[BLYP] intermetallic Pt2CoAl3 [P4/mmm, No. 123]: DOS within ~0.4 eV of E_F = 0.454 states/eV per atom
[HSE06] La2Rh4AlGe3 [P-4m2], neutral Rh-on-Ge antisite (5-fold site), 30-atom cell: DOS within ~0.4 eV of E_F = 0.455 states/eV per atom
[r2SCAN+D3(BJ)] intermetallic Pd2Au2Al [I4/mmm, No. 139], Al-site Sn, 1 out of 5: DOS within ~0.4 eV of E_F = 0.300 states/eV per atom
[HSEsol] Ru4Au5 [I4/mmm]: DOS within ~0.4 eV of E_F = 0.731 states/eV per atom
[r2SCAN] phi-AgIn2, In-site Sr, 1 out of 16: DOS within ~0.4 eV of E_F = 0.359 states/eV per atom
[PBEsol] intermetallic Co5Cu3 [Fmm2, No. 42]: DOS within ~0.4 eV of E_F = 1.048 states/eV per atom, near-E_F spin polarization = -65.19 %, maximum local spin moment = 1.624 μ_B
[OFR2] zirconium tantalum tin selenide (ZrTaSn2Se8) [P2/m, No. 10], neutral native Zr interstitial, 36-site supercell: DOS within ~0.4 eV of E_F = 0.322 states/eV per atom
[r2SCAN] chromium tin oxide (CrSnO2) [R-3m, No. 166], O-site N, 1 out of 14: DOS within ~0.4 eV of E_F = 0.113 states/eV per atom, near-E_F spin polarization = 16.50 %, maximum local spin moment = 2.620 μ_B
[r2SCAN] intermetallic Zr2Rh2Au [P4/mbm, No. 127], Zr-site Mo, 1 out of 12: DOS within ~0.4 eV of E_F = 0.655 states/eV per atom
[PBEsol] magnesium tungsten molybdenum oxide (Mg2WMoO6) [R3, No. 146], Mg-site Sb (site 1 of 2), 1 out of 8: DOS within ~0.4 eV of E_F = 0.345 states/eV per atom, near-E_F spin polarization = -25.36 %, total spin moment per cell = 6.986 μ_B, maximum local spin moment = 1.494 μ_B
[optB88-vdW] intermetallic ScCu4Al [F-43m, No. 216], neutral Sc antisite on the Cu site, 24-site supercell: DOS within ~0.4 eV of E_F = 0.415 states/eV per atom
[HISS+SOC] SrTi4O8 [R-3m]: DOS within ~0.4 eV of E_F = 0.170 states/eV per atom